According to PBE0-D3(BJ), gaseous WO (remark: spin-orbit coupling is treated only roughly; a ground state's spin is unsure) has a total dipole moment of 2.10 D, a HOMO eigenvalue of -5.72 eV, a calculated HOMO-LUMO energy gap of 3.05 eV, a ZPE correction to the electronic energy of 6.7 kJ/mol, a standard molar entropy S°_m(298 K) of 235 J/(mol K) and a harmonic vibrational frequency of the most intense IR band of 1126 cm^-1. According to r²SCAN-D4//ωB97X-D3(BJ), gaseous NiCl2(AsH3) (name: (arsine)dichloronickel) (remark: the singlet is spin-contaminated, so the true gap may differ much) has a singlet–triplet splitting ΔE_ST (singlet minus triplet, no ZPE) of 0.31 eV. At the transition-state theory on r²SCAN+rVV10 level, the reaction MoCl5 → MoCl4* + Cl* at a full inhibitor layer of 1-octanethiol (bound by OctSH → C8H17S* + ½ H2; 5.9 per nm²) on Mo(110) (clean surface) (in-plane cell area 1.54 nm², pressure of the gas 10 Pa) (remark: not checked against measurements; from a constrained structure, not a true saddle; the adsorbed precursor is ionized, so this holds only at about one per cell; the final products' energy is unknown; the top may be a constrained point on the way into the layer; with estimated vibrations) shows a log10 of the site-normalized net reaction rate in s⁻¹ at 250 °C, with competing channels neglected of -18.8, a log10 of the site-normalized net reaction rate in s⁻¹ at 400 °C, with competing channels neglected of -14.8 and a log10 of the site-normalized net reaction rate in s⁻¹ at 550 °C, with competing channels neglected of -12.2. At the one-shot HSE06 on r²SCAN+rVV10 orbitals and geometries level, an isolated slab with 8 metal-atom layers built from bulk ferroelectric Pca21 ZrO2 in the (110) orientation (polar axis: c, adsorbed H2O: 2 per face, cell area: 37 Å²) (remark: the same calculation in r2SCAN+rVV10 missed its lab check) shows a surface energy per unit area (mean of both faces, relative to the crystal and free H2O at 0 K) of 0.07 J m⁻² and a ΔE per adsorbed H2O with respect to the clean film (negative when adsorption is favored) of -1.699 eV.